Simulation summary

* corundum-type Ga2O3, iron interstitial defect: r2SCAN with HSE06 band edges (remark: a lower state may be missing; less sure for a partly filled d or f shell; an unsure finite-size correction; the host's gap may be too narrow) (3+/4+) charge transition level above the VBM 1.21 eV, (3+/4+) charge transition level below the CBM 3.43 eV, (2+/3+) charge transition level above the VBM 2.33 eV, (2+/3+) charge transition level below the CBM 2.31 eV
* α-Al2O3 (space group R-3c), Ir on Al's site, in its lowest form at each charge: HSE (remark: not checked against measurements) (0/+) charge transition level above the VBM 2.38 eV, dε(+1/0)/dP, referenced to the VBM 1 meV/GPa, pressure coefficient of EC − ε(+1/0) 51 meV/GPa
* single K adatom on a freestanding 1T-SnS2 monolayer: dielectric-dependent range-separated hybrid r2SCAN (remark: a shallow level, mostly set by the cell's size; depends on the cell's size; such values missed their lab check) (0/+) charge transition level above the VBM 2.73 eV, (0/+) charge transition level below the CBM 0.86 eV, defect level ε(+1/0) with respect to the vacuum level -5.30 eV
* Sn_S substitutional impurity in free-standing monolayer SnS with a puckered honeycomb lattice: r2SCAN+rVV10 (remark: such values missed their lab check) (0/+) charge transition level above the VBM 0.41 eV, (0/+) charge transition level below the CBM 1.46 eV, defect level ε(+1/0) with respect to the vacuum level -4.54 eV, (-/0) charge transition level above the VBM 1.19 eV, (-/0) charge transition level below the CBM 0.68 eV, defect level ε(0/-1) with respect to the vacuum level -3.76 eV
* alpha-GeSe, ruthenium interstitial defect: r2SCAN+rVV10 with HSE06 band edges (remark: a lower state may be missing; less sure for a partly filled d or f shell) (0/2+) charge transition level above the VBM 0.53 eV, (0/2+) charge transition level below the CBM 0.83 eV
* an adatom of Cu on free-standing monolayer 1T-PtSe2: r2SCAN+rVV10 (remark: such values missed their lab check) (0/+) charge transition level above the VBM 0.74 eV, (0/+) charge transition level below the CBM 0.83 eV, defect level ε(+1/0) with respect to the vacuum level -5.21 eV, (-/0) charge transition level above the VBM 1.35 eV, (-/0) charge transition level below the CBM 0.23 eV, defect level ε(0/-1) with respect to the vacuum level -4.60 eV
* GaInO4Zn (space group No. 10), nitrogen–nitrogen complex (N_{O}–N_{O}), with its cations ordered, in its lowest form at each charge: r²SCAN (remark: the pair may not be bound; not checked against measurements) (2-/-) charge transition level above the VBM 1.48 eV, dε(-1/-2)/dP, referenced to the VBM -6 meV/GPa, pressure coefficient of EC − ε(-1/-2) 26 meV/GPa
* (Ta_MoV_Te) pair in suspended monolayer 2H-MoTe2: r2SCAN+rVV10 (remark: the carrier is lower when delocalised; such values missed their lab check) (0/+) charge transition level above the VBM -0.25 eV, (0/+) charge transition level below the CBM 1.42 eV, defect level ε(+1/0) with respect to the vacuum level -5.32 eV
* α-As2Te3, carbon replacing arsenic, on the 4i site with 3 Te neighbours at a mean 2.67 Å: r2SCAN+rVV10 with HSE06 band edges (remark: a lower state may be missing; spin-orbit coupling matters here, and is left out; this method missed its lab check) (0/+) charge transition level above the VBM 0.46 eV, (0/+) charge transition level below the CBM 0.30 eV
* cassiterite (O2Sn), boron replacing oxygen: r2SCAN with HSE06 band edges (remark: an unsure finite-size correction; the host's gap may be too narrow; the carriers probably lie mostly on the host's atoms) (3+/5+) charge transition level above the VBM 1.45 eV, (3+/5+) charge transition level below the CBM 1.40 eV
* diamond cubic Si (space group No. 227), molybdenum on a lattice site, net spin 2 μB at charge 0 and 1 μB at charge -1: HSE (-/0) charge transition level above the VBM 1.11 eV, (-/0) charge transition level below the CBM 0.03 eV; vs observed: Si (Fd-3m): defect level above the valence band = 0.3 eV (for Mo, acceptor)
* monoclinic HfO2, rhodium interstitial defect, net spin 1 μB at charge 0 and 0 μB at charge -1: r²SCAN (remark: one charge is never the lowest (negative U); this method missed its lab check) (-/0) charge transition level above the VBM 3.15 eV, (-/0) charge transition level below the CBM 1.44 eV
* hexagonal GaN, rhenium replacing gallium, net spin 2 μB at charge +2 and 1 μB at charge +1: r²SCAN (remark: this method missed its lab check) (+/2+) charge transition level above the VBM 1.63 eV, (+/2+) charge transition level below the CBM 0.74 eV
* YAG (Y3Al5O12) (space group Ia-3d), interstitial N: HSE (remark: a lower state may be missing; the host's gap may be too narrow; this method missed its lab check) (2+/3+) charge transition level above the VBM 1.71 eV, (2+/3+) charge transition level below the CBM 4.58 eV, (-/0) charge transition level above the VBM 3.38 eV, (-/0) charge transition level below the CBM 2.91 eV, (3-/-) charge transition level above the VBM 4.69 eV, (3-/-) charge transition level below the CBM 1.61 eV
* zircon-type HfO4Si, phosphorus replacing silicon, in its lowest form at each charge: r²SCAN (remark: not checked against measurements) (-/+) charge transition level above the VBM 4.87 eV, dε(+1/-1)/dP, referenced to the VBM 21 meV/GPa, pressure coefficient of EC − ε(+1/-1) 4 meV/GPa
* monoclinic O2Zr, osmium replacing zirconium, net spin 3 μB at charge +1 and 2 μB at charge 0: HSE (0/+) charge transition level above the VBM 2.77 eV, (0/+) charge transition level below the CBM 2.52 eV
* wurtzite AlN, silicon replacing aluminum, in its lowest form at each charge: HSE (remark: not checked against measurements) (-/+) charge transition level above the VBM 5.53 eV, dε(+1/-1)/dP, referenced to the VBM 21 meV/GPa, pressure coefficient of EC − ε(+1/-1) 23 meV/GPa
* substitutional Mo on the Zr site in freestanding 1T-ZrSe2 monolayer: HSE (remark: such values missed their lab check) (-/0) charge transition level above the VBM 0.30 eV, (-/0) charge transition level below the CBM 0.91 eV, defect level ε(0/-1) with respect to the vacuum level -5.88 eV
* a vacancy of Mo in free-standing monolayer MoS2 (2H) under 4% biaxial tension: rev-vdW-DF2 (remark: such values missed their lab check) (2-/-) charge transition level above the VBM 1.38 eV, (2-/-) charge transition level below the CBM -0.48 eV, defect level ε(-1/-2) with respect to the vacuum level -4.56 eV
* α-BeO, ruthenium interstitial defect: DD-RSH-CAM (remark: a lower state may be missing; less sure for a partly filled d or f shell; the carriers may be the host's own; a charge may not be stable; the host's gap may be too wide; this method missed its lab check) (3+/4+) charge transition level above the VBM 1.55 eV, (3+/4+) charge transition level below the CBM 10.13 eV
* h-BN (monolayer, free-standing), defect: Se_N: r2SCAN+rVV10 (remark: such values missed their lab check) (0/+) charge transition level above the VBM 2.50 eV, defect level ε(+1/0) with respect to the vacuum level -3.54 eV, (-/0) charge transition level above the VBM 3.99 eV, defect level ε(0/-1) with respect to the vacuum level -2.06 eV
* CuAu-I AlAs2Ga, molybdenum replacing gallium, an ordered alloy: HSE (remark: less sure for a partly filled d or f shell) (0/+) charge transition level above the VBM 0.99 eV, (0/+) charge transition level below the CBM 0.85 eV, (-/0) charge transition level above the VBM 1.51 eV, (-/0) charge transition level below the CBM 0.34 eV
* HfO4Zr (space group No. 2), copper replacing zirconium, an ordered alloy: HSE (remark: less sure for a partly filled d or f shell; a charge may not be stable; the host's gap may be too narrow; this method missed its lab check) (+/2+) charge transition level above the VBM 0.65 eV, (+/2+) charge transition level below the CBM 4.79 eV
* single W-for-Se substitution in a freestanding 2H-WSe2 monolayer strained in plane to εxx = εyy = +2%: dielectric-dependent range-separated hybrid r2SCAN (remark: such values missed their lab check) (+/2+) charge transition level above the VBM -0.12 eV, (+/2+) charge transition level below the CBM 2.40 eV, defect level ε(+2/+1) with respect to the vacuum level -5.96 eV, (0/+) charge transition level above the VBM 0.85 eV, (0/+) charge transition level below the CBM 1.44 eV, defect level ε(+1/0) with respect to the vacuum level -5.00 eV